Computed values

Compound & Symmetry & Case & Functional & Result \\
\hline
RbKSb2S4 & C2 & (1 0 0) slab, 7.6 Å thick film & DFT-PBEsol & ionisation energy 4.22 eV \\
CdHg$_3$ZnTe$_5$ & Imm2 & - & PET-OMAD-S+D3(BJ) (machine-learned potential) & cell volume per atom 31.9 Å^3/atom \\